Simulation summary

At the GGA-PBE level, Ca3TlN [Pm-3m] shows a total magnetic moment per atom of 0.00 μB per atom.
According to r²SCAN, Eu2ZnH4Cl2 [No. 143] has a total magnetic moment per atom of 1.56 μB per atom.
According to r2SCAN+rVV10, KReI6 [No. 2] (remark: the magnetic order is undecided) has a total magnetic moment per atom of 0.25 μB per atom.
At the r²SCAN level, NbMn2Ge2 [No. 139] shows a total magnetic moment per atom of 1.08 μB per atom.
At the r²SCAN level, Na2RuO4 [No. 189] shows a total magnetic moment per atom of 0.00 μB per atom.
At the r2SCAN+rVV10 level, Pb4SBr6 [No. 44] shows a total magnetic moment per atom of 0.00 μB per atom.
According to GGA-PBE, ScAl [No. 63] has a total magnetic moment per atom of 0.10 μB per atom.
At the HSEsol level, CsLiMg2Bi2 [Pmm2] shows a total magnetic moment per atom of 0.00 μB per atom.
At the r²SCAN level, MnFeGe [No. 129] shows a total magnetic moment per atom of 1.83 μB per atom.
According to HSEsol, Ba2SnBr3Cl3 [No. 62] has a total magnetic moment per atom of 0.00 μB per atom.
According to HSE, BiGaO3 [No. 161] has a total magnetic moment per atom of 0.00 μB per atom.
At the r2SCAN+rVV10 level, LiInTeSe [No. 24] shows a total magnetic moment per atom of 0.00 μB per atom.
According to GGA-PBEsol, Y3Np2Au2In4 [No. 55] has a total magnetic moment per atom of 0.00 μB per atom.
At the r2SCAN+rVV10 level, Fr3SnBr5 [No. 62] shows a total magnetic moment per atom of 0.00 μB per atom.
At the GGA-PBEsol level, SrRu2P2 [I4/mmm] shows a total magnetic moment per atom of 0.00 μB per atom.
At the r2SCAN+U level, Li3Cr5O8 [No. 6] shows a total magnetic moment per atom of 0.19 μB per atom.
According to r2SCAN+rVV10, potassium sulphate [No. 164] has a total magnetic moment per atom of 0.00 μB per atom.
At the r2SCAN+U level, La4Mn2PdRhO12 [No. 2] shows a total magnetic moment per atom of 0.45 μB per atom.
At the r²SCAN level, Rb2ZnTe2 [No. 72] shows a total magnetic moment per atom of 0.00 μB per atom.
According to r²SCAN, ZrCuAl [No. 74] has a total magnetic moment per atom of 0.35 μB per atom.
According to r2SCAN+rVV10, SrCrCl4 [No. 140] has a total magnetic moment per atom of 0.00 μB per atom.
At the r²SCAN level, Au [Fm-3m] shows a total magnetic moment per atom of 0.00 μB per atom.
According to HSE06+D3, (C12H8Cl)Cl [P-1] has a total magnetic moment per atom of 0.00 μB per atom.
According to GGA-PBE, SrMgCu [No. 62] has a total magnetic moment per atom of 0.00 μB per atom.
According to r2SCAN+rVV10, europium thiosilicate [No. 4] has a total magnetic moment per atom of 2.00 μB per atom.
At the r²SCAN level, lead sesquioxide [No. 182] shows a total magnetic moment per atom of 0.00 μB per atom.
According to r²SCAN, ErRu2In [No. 225] (remark: 4f moments left out) has a total magnetic moment per atom of 0.00 μB per atom.
At the r²SCAN level, KAu2 [No. 227] shows a total magnetic moment per atom of 0.00 μB per atom.
At the r2SCAN+U level, Mn3Fe2F12 [No. 177] shows a total magnetic moment per atom of 0.29 μB per atom.
According to r²SCAN, NiIr5Si2 [No. 97] has a total magnetic moment per atom of 0.11 μB per atom.
According to PBE+D3, silver(I) carbonate [No. 143] has a total magnetic moment per atom of 0.00 μB per atom.
According to GGA-PBE, UCuSn [No. 194] has a total magnetic moment per atom of 0.92 μB per atom.